DFT results

gaseous Mo(PF3)4, name: tetrakis(trifluorophosphine)molybdenum; ωB97X-D3(BJ); minimum Mo–P distance between central atom and ligand: 2.205 Å; max. central atom-ligand distance d(Mo-P): 2.332 Å; P-Mo-P bond angle (min.): 88 °; ∠(P–Mo–P)_max: 180 °